NbGaF6 (Fm-3m), (001) surface, 9.0 Å film by HSE06 → valence band maximum below the vacuum level 8.1 eV
RaO (P63/mmc), (11-20) surface, 15.5 Å film by TASK → valence band maximum below the vacuum level 1.4 eV
Ti2GeO6 (#136), (001)-oriented surface, 17.6 Å film by LDA → valence band maximum below the vacuum level 6.3 eV
YWN3 (#12), (010)-oriented surface, 3.6 Å film by PBEsol → valence band maximum below the vacuum level 5.2 eV
RbNa2NiO2 (#139), (100)-oriented surface, 6.9 Å film by HSE06 → valence band maximum below the vacuum level 3.2 eV
Rb2VCl4Br2 (#139), (100)-oriented surface, 10.6 Å film by r²SCAN → valence band maximum below the vacuum level 6.4 eV
PtPS (#198), (001)-oriented surface, 11.6 Å film by r²SCAN+D3(BJ) → valence band maximum below the vacuum level 5.4 eV
Li3CuCl4 (#160), (11-20)-oriented surface, 3.8 Å film by PBEsol → valence band maximum below the vacuum level 6.1 eV
HfTiSnS6 (#8), sheet, 3 layers by TASK (remark: doubtful) → valence band maximum below the vacuum level 6.9 eV
RbHgBr3 (#12), (001)-oriented surface, 5.1 Å film by r²SCAN → valence band maximum below the vacuum level 7.0 eV
LaTaN2O (#11), (010)-oriented surface, 7.8 Å film by TM → valence band maximum below the vacuum level 4.2 eV
Pb3Sn2Se5 (#166), (11-20)-oriented surface, 4.3 Å film by HSE06 → valence band maximum below the vacuum level 5.0 eV
TaMo3ReS10, W on the Mo site (W_{Mo}) (site 3 of 3) in a sheet, 1 in 6 by HSE06 → valence band maximum below the vacuum level 5.6 eV
Cd4SnS5 (#139), (100)-oriented surface, 7.7 Å film by PBEsol → valence band maximum below the vacuum level 4.9 eV
Ge6TeSe5 (#8), (010)-oriented surface, 11.9 Å film by PBEsol → valence band maximum below the vacuum level 4.8 eV
Pb3Sn2SeTe4 (#139), (100)-oriented surface, 8.9 Å film by r²SCAN+rVV10 → valence band maximum below the vacuum level 4.6 eV
silicon (#11), (110)-oriented surface, 9.7 Å film, hydrogen-capped by LDA → valence band maximum below the vacuum level 4.8 eV
NaLiTe (#62), (010)-oriented surface, 9.1 Å film by HSE06 → valence band maximum below the vacuum level 5.1 eV
KClF2 (#166), (11-20)-oriented surface, 13.0 Å film by HSEsol → valence band maximum below the vacuum level 7.5 eV
Ga5P2AsSb2 (#44), (010)-oriented surface, 8.1 Å film by r²SCAN → valence band maximum below the vacuum level 4.8 eV
lead sesquioxide (#14), (001)-oriented surface, 7.2 Å film by r²SCAN → valence band maximum below the vacuum level 5.7 eV
bismuth sulfide (#167), (0001)-oriented surface, 6.2 Å film by vdW-DF3-opt2 → valence band maximum below the vacuum level 5.2 eV
CaAg2Se2 (#164), (11-20)-oriented surface, 4.3 Å film by r²SCAN → valence band maximum below the vacuum level 5.0 eV
Ga2AlB2P5 (#8), (010)-oriented surface, 3.5 Å film by HISS → valence band maximum below the vacuum level 6.4 eV